{"formula": "chalcopyrite NaPN₂", "sg": "No. 122", "xc": "diffusion Monte Carlo on cohesion (with LDA's fixed nodes, against r2SCAN)", "DMC correction to E_coh [eV per atom]": 0.00}
{"formula": "BSe2", "sg": "Pnma", "xc": "diffusion Monte Carlo on cohesion (with LDA's fixed nodes, against r2SCAN)", "DMC correction to E_coh [eV per atom]": -0.02}
{"formula": "MgBeSiC2", "sg": "P3m1", "xc": "diffusion Monte Carlo on cohesion (with LDA's fixed nodes, against r2SCAN)", "DMC correction to E_coh [eV per atom]": -0.13}
{"formula": "orthorhombic iodine", "xc": "diffusion Monte Carlo on cohesion (with LDA's fixed nodes, against r2SCAN+rVV10)", "DMC correction to E_coh [eV per atom]": -0.17}
{"formula": "Ca₂SBr₂", "sg": "No. 62", "xc": "diffusion Monte Carlo on cohesion (with LDA's fixed nodes, against r2SCAN+rVV10)", "DMC correction to E_coh [eV per atom]": -0.20}
{"formula": "BeF2", "sg": "I-42d", "xc": "diffusion Monte Carlo on cohesion (with LDA's fixed nodes, against r2SCAN)", "DMC correction to E_coh [eV per atom]": -0.06}
{"formula": "Sr₂Sc₂B₄O₁₁", "sg": "No. 2", "xc": "diffusion Monte Carlo on cohesion (with LDA's fixed nodes, against r2SCAN)", "DMC correction to E_coh [eV per atom]": -0.01}
{"formula": "ScAlCO", "sg": "P63mc", "xc": "diffusion Monte Carlo on cohesion (with LDA's fixed nodes, against r2SCAN)", "DMC correction to E_coh [eV per atom]": -0.09}
{"formula": "ordered Cs₀.₄K₀.₂Li₀.₄I", "sg": "No. 12", "xc": "diffusion Monte Carlo on cohesion (with LDA's fixed nodes, against r2SCAN)", "DMC correction to E_coh [eV per atom]": 0.17}
{"formula": "boron nitride", "sg": "No. 216", "xc": "diffusion Monte Carlo on cohesion (with LDA's fixed nodes, against r2SCAN+rVV10)", "DMC correction to E_coh [eV per atom]": -0.11}
{"formula": "Al₅C₃N", "sg": "No. 186", "xc": "diffusion Monte Carlo on cohesion (with LDA's fixed nodes, against r2SCAN)", "DMC correction to E_coh [eV per atom]": -0.02}
{"formula": "Zr₃O₃N₂", "sg": "No. 63", "xc": "diffusion Monte Carlo on cohesion (with LDA's fixed nodes, against r2SCAN)", "DMC correction to E_coh [eV per atom]": 0.22}
{"formula": "carbon dioxide", "sg": "No. 136", "xc": "diffusion Monte Carlo on cohesion (with LDA's fixed nodes, against r2SCAN)", "DMC correction to E_coh [eV per atom]": -0.06}
{"formula": "Cs₂BaI₄", "sg": "No. 122", "xc": "diffusion Monte Carlo on cohesion (with LDA's fixed nodes, against r2SCAN)", "DMC correction to E_coh [eV per atom]": 0.14}
{"formula": "SiB₂O₅", "sg": "No. 55", "xc": "diffusion Monte Carlo on cohesion (with LDA's fixed nodes, against r2SCAN)", "DMC correction to E_coh [eV per atom]": -0.01}
{"formula": "Ba2SiP4", "sg": "I-42d", "xc": "diffusion Monte Carlo on cohesion (with LDA's fixed nodes, against r2SCAN)", "DMC correction to E_coh [eV per atom]": -0.09}
{"formula": "B₆S", "sg": "No. 53", "xc": "diffusion Monte Carlo on cohesion (with LDA's fixed nodes, against r2SCAN+rVV10)", "DMC correction to E_coh [eV per atom]": -0.24}
{"formula": "MgBe₂As₂", "sg": "No. 164", "xc": "diffusion Monte Carlo on cohesion (with LDA's fixed nodes, against r2SCAN)", "DMC correction to E_coh [eV per atom]": -0.21}
{"formula": "magnesium zirconate", "sg": "No. 161", "xc": "diffusion Monte Carlo on cohesion (with LDA's fixed nodes, against r2SCAN)", "DMC correction to E_coh [eV per atom]": 0.06}
{"formula": "ScBe2CN", "sg": "P3m1", "xc": "diffusion Monte Carlo on cohesion (with LDA's fixed nodes, against r2SCAN)", "DMC correction to E_coh [eV per atom]": -0.21}
{"formula": "orthorhombic SiS2", "sg": "Ibam", "xc": "diffusion Monte Carlo on cohesion (with LDA's fixed nodes, against r2SCAN)", "DMC correction to E_coh [eV per atom]": -0.01}
{"formula": "tetraiodosilane", "sg": "No. 121", "xc": "diffusion Monte Carlo on cohesion (with LDA's fixed nodes, against r2SCAN)", "DMC correction to E_coh [eV per atom]": 0.04}
{"formula": "Sb14B19N19Te14S7", "sg": "P3", "xc": "diffusion Monte Carlo on cohesion (with LDA's fixed nodes, against r2SCAN+rVV10)", "DMC correction to E_coh [eV per atom]": -0.16}
{"formula": "cubic antiperovskite Ca₃AsN", "xc": "diffusion Monte Carlo on cohesion (with LDA's fixed nodes, against r2SCAN+rVV10)", "DMC correction to E_coh [eV per atom]": -0.33}
{"formula": "Al₃BC₃", "sg": "No. 62", "xc": "diffusion Monte Carlo on cohesion (with LDA's fixed nodes, against r2SCAN)", "DMC correction to E_coh [eV per atom]": -0.04}
{"formula": "MgSc₄ON₄", "sg": "No. 87", "xc": "diffusion Monte Carlo on cohesion (with LDA's fixed nodes, against r2SCAN)", "DMC correction to E_coh [eV per atom]": -0.10}
{"formula": "tellurium dioxide", "sg": "No. 14", "xc": "diffusion Monte Carlo on cohesion (with LDA's fixed nodes, against r2SCAN+rVV10)", "DMC correction to E_coh [eV per atom]": -0.34}
{"formula": "strontium dicarbide", "sg": "No. 205", "xc": "diffusion Monte Carlo on cohesion (with LDA's fixed nodes, against r2SCAN+rVV10)", "DMC correction to E_coh [eV per atom]": -0.15}